DFT results

r2SCAN-D4//ωB97X-D3(BJ) gives the gas-phase dissociative electron attachment e⁻ + Ir(allyl)(CO)2 → Ir(allyl)(CO)⁻ + CO (remark: not checked against measurements) a thermochemical threshold energy at 0 K of 1.45 eV.
B2GP-PLYP-D3(BJ)//ωB97X-D3(BJ) gives Cl-atom loss on electron ionization of gaseous AlCl2(PH3) (products: AlCl(PH3)⁺ + Cl + 2 e⁻) (remark: not checked against measurements) a thermochemical threshold energy at 0 K of 10.89 eV.